Computed values

* Zn$_2$Si$_2$As$_3$P in Fmm2, #42, temperature: 300, doping: 18: r²SCAN conductivity mass m$_{cond}$ at room temperature and an electron density of 10¹⁸/cm³ 0.20 m_e, N$_v$*K* (n-type, n = 10¹⁸ cm⁻³, T = 300 K) 1.8, maximum n-type power factor along the best axis at room temperature (τ = 10 fs) 22.7 μW/(cm K²), m$_c$* (holes, p = 10¹⁸ cm⁻³, T = 300 K) 0.29 m_e, p-type Fermi surface complexity factor N$_v$*K* (10¹⁸ cm⁻³, 300 K) 2.5, p-type PF_max (best axis, 300 K, τ = 10 fs) 12.4 μW/(cm K²)